Simulation summary

## bare Ru(0001), Si atom (bonded to C and 3 Cl) of intact adsorbed SiMeCl3, coverage 0.99 per nm²
r²SCAN ΔSCF on r²SCAN+rVV10 geometries results
remark: not checked against measurements; at best metastable, as a reacted form is lower
core-level Si 2p3/2 binding-energy shift (relative to Si bonded to C and 3 Cl in gaseous SiMeCl3, after adding the adsorbate-free surface's work function): -1.21 eV
initial-state part of the Si 2p3/2 shift (relative to Si bonded to C and 3 Cl in gaseous SiMeCl3, after adding the adsorbate-free surface's work function): 1.33 eV
final-state (screening) part of the Si 2p3/2 shift (relative to Si bonded to C and 3 Cl in gaseous SiMeCl3, after adding the adsorbate-free surface's work function): -2.54 eV

## α-cristobalite SiO2(101) with 4.9 single silanols per nm², Si atom (in C8H23OSb2Si2; bonded to 3 C and Sb; one of 2 alike) of the adsorbed product of the step O-Sb(OEt)2* + Sb(SiMe3)3 → O-Sb(OEt)(Sb(SiMe3)2)* + SiMe3(OEt) (earlier: Sb(OEt)3 binds at O-H and loses OEt as EtOH), coverage 0.61 per nm²
HSE06 ΔSCF on r²SCAN+rVV10 geometries results
remark: not checked against measurements; the product may have lower forms; less sure, as electrons probably drifted into a level that the hole pulls down
core-level Si 2p3/2 binding-energy shift (relative to Si bonded to 3 C and Sb in gaseous Sb(SiMe3)3): 0.37 eV

## bare β-Si3N4(0001), Si atom (in C6H18N3Si; bonded to H and 3 N, and to N of the surface) of reacted SiH(NMe2)3 (split into C6H18N3Si (on N and Si) and H (on N)), coverage 0.67 per nm²
HSE06 ΔSCF on r²SCAN+rVV10 geometries results
remark: not checked against measurements; the surface is metastable, as it has a lower form; other products may be lower
Si 2p3/2 core-electron binding-energy shift relative to Si with H and 3 N neighbours in gas-phase SiH(NMe2)3: 1.31 eV